r2SCAN run on AlB2-type HfB2 (space group P6/mmm), (11-20)-oriented surface finished: γ_surf = 3.76 J m-2
r2SCAN run on Ni3CoTe8 (space group R-3m), (11-23)-oriented surface, ISPIN = 1 finished: γ_surf = 0.44 J m-2
r2SCAN run on BaPd (space group P63/mmc), (21-30) surface finished: γ_surf = 0.61 J m-2
r2SCAN run on K3Ca12Bi4Se3Br9 (space group R32), (13-41) surface finished: γ_surf = 0.34 J m-2
r2SCAN+rVV10 run on CsXe34I (space group P-6m2), (10-13) surface finished: γ_surf = 0.09 J m-2
r2SCAN+rVV10 run on LaPtCd2 (space group Cmcm), (112)-oriented surface finished: γ_surf = 1.18 J m-2
r2SCAN run on YNiZn11 (space group C2/m), (110) surface, no spin finished: γ_surf = 1.18 J m-2
r2SCAN+rVV10 run on RaB2O4 (space group C2/m), (001)-oriented surface finished: γ_surf = 0.46 J m-2
r2SCAN run on LiCu3ZnSi2S7 (space group P1), (100)-oriented surface finished: γ_surf = 0.43 J m-2
r2SCAN run on Y5TaWO12 (space group P-1), (01-1) surface finished: γ_surf = 1.02 J m-2
r2SCAN run on La4Ni3O10 (space group Cmce), (171)-oriented surface finished: γ_surf = 1.21 J m-2
r2SCAN run on BaSr3Ti2Ge2O12 (space group P4/mmm), (100) surface finished: γ_surf = 1.18 J m-2
r2SCAN+rVV10 run on P4S3I2 (space group Pnma), (100)-oriented surface finished: γ_surf = 0.15 J m-2
r2SCAN run on HfZrN2 (space group R-3m), (10-14)-oriented surface finished: γ_surf = 1.62 J m-2
r2SCAN run on W2AlB2 (space group Cmmm), (010)-oriented surface finished: γ_surf = 2.35 J m-2
r2SCAN run on MnCo4Al5 (space group R-3m), (11-23)-oriented surface finished: γ_surf = 2.18 J m-2
r2SCAN run on LaIr2B2 (space group Fddd), (011) surface finished: γ_surf = 1.74 J m-2
r2SCAN run on Lu2Ti3O7S2 (space group Cmc2_1), (100)-oriented surface finished: γ_surf = 0.35 J m-2
r2SCAN run on Ta15C13 (space group Immm), (001)-oriented surface finished: γ_surf = 1.54 J m-2
r2SCAN run on Li4Cu2AlSn2BS10 (space group P2221), (310) surface finished: γ_surf = 0.49 J m-2
r2SCAN+rVV10 run on K2BaSiTe4 (space group I-42m), (110)-oriented surface (remark: may be polar) finished: γ_surf = 0.61 J m-2
r2SCAN run on Cu2S (space group P-31c), (2-1-12)-oriented surface (remark: perhaps lowered by a distortion) finished: γ_surf = 0.09 J m-2
r2SCAN+rVV10 run on Na2HgSn2F12 (space group R-3), (10-11) surface finished: γ_surf = 0.50 J m-2
r2SCAN run on TiSi (space group Cmcm), (101)-oriented surface finished: γ_surf = 1.61 J m-2